Calculated properties

According to PBEsol, rocksalt magnesium selenide (+1.5% biaxial strain parallel to (110)) has an energy relative to the unstrained cell of 3.753 meV/atom and a mean in-plane stress, positive in tension of 1.977 GPa.
According to HSE06, LaRu2SiAs (space group I4mm) (under 2 GPa pressure) has a volume of 17.6 Å³ per atom.
At the r2SCAN level, hafnium germanate (space group Pmmm) shows a transverse speed of sound in a polycrystal of 3.827 km/s and an elastic Debye temperature of 570.9 K.
According to r2SCAN, Co4PtNi (space group P6/mmm) has a lowest optical phonon at the zone centre (negative if imaginary) of -71.50 cm⁻¹.
According to r2SCAN, Ga7P5Sb2 (space group R3m) has a lowest optical phonon at the zone centre (negative if imaginary) of 33.54 cm⁻¹.
According to r2SCAN, Na2AgNbO4 (space group I-42m) has a lowest optical phonon at the zone centre (negative if imaginary) of 47.79 cm⁻¹, a mean electronic relative permittivity of 3.164, a long-wavelength refractive index (mean over directions) of 1.779 and a birefringence (extraordinary less ordinary index) of -0.191.
According to LDA, ordered PbS0.2Se0.6Te0.2 (space group I4mm) (-0.75% uniaxial strain parallel to [001]) has an energy relative to the unstrained cell of 0.584 meV/atom and a uniaxial stress, positive in tension of -0.901 GPa.
At the r2SCAN level, aluminum vanadate (space group P2/c) (under 3 GPa pressure) (remark: without LO-TO splitting) shows a top optical phonon of 869 cm⁻¹.